Calculated properties

Compound, Space group, Case, Functional, Remark, Result
CaGa₄O₇, "C2/c, No. 15", -, r2SCAN, -, minimum distance from O to its nearest neighbors 1.809 Å; distance from O to its farthest first-shell neighbor 1.886 Å
MoOBr2, C2/m, -, r2SCAN+rVV10, -, minimum distance from O to its nearest neighbors 1.884 Å; distance from O to its farthest first-shell neighbor 1.884 Å
ordered Zr₀.₅Ti₀.₅O₂, "P2/c, No. 13", -, r2SCAN, -, minimum distance from O to its nearest neighbors 1.853 Å; distance from O to its farthest first-shell neighbor 1.950 Å
selenium dioxide, "Pmc2₁, No. 26", "+1.5% biaxial strain parallel to (100), zero out-of-plane strain", HSE06+D3, doubtful: two programs disagree under rev-vdW-DF2, minimum distance from O to its nearest neighbors 1.616 Å
LiNb13O33, C2/m, +2.25% shear strain between [100] and [010], HSE06, -, minimum distance from O to its nearest neighbors 1.747 Å; distance from O to its farthest first-shell neighbor 2.235 Å
C₆H₁₅N₃O₇, "P2₁, No. 4", -, rVV10, -, minimum distance from O to its nearest neighbors 1.087 Å; distance from O to its farthest first-shell neighbor 1.405 Å
Ba₂Ru₃O₈, "C2/m, No. 12", -, r2SCAN, -, minimum distance from O to its nearest neighbors 1.952 Å; distance from O to its farthest first-shell neighbor 2.117 Å
Ag3InP2O8, C2/m, -, HSE06, -, minimum distance from O to its nearest neighbors 1.517 Å; distance from O to its farthest first-shell neighbor 1.551 Å
wolframite-type iron tungstate, -, -, r2SCAN, -, minimum distance from O to its nearest neighbors 1.816 Å; distance from O to its farthest first-shell neighbor 2.119 Å
CdCuZn₂O₄, "P2/m, No. 10", -, r2SCAN, -, minimum distance from O to its nearest neighbors 1.944 Å; distance from O to its farthest first-shell neighbor 2.384 Å
MgMnMo₂O₈, "P2, No. 3", -, HSE06, -, minimum distance from O to its nearest neighbors 1.763 Å; distance from O to its farthest first-shell neighbor 2.183 Å
C10H2I2O2S2, P21/c, -, r2SCAN+D3(BJ), -, minimum distance from O to its nearest neighbors 1.226 Å; distance from O to its farthest first-shell neighbor 1.226 Å